Calculated properties

Task: estimate the PBEsol result for Al3ZnSr (I4mm).
Answer: logarithmic average phonon frequency ω_log 20.2 meV and twice the first moment of the Eliashberg function α²F(ω) 160 meV²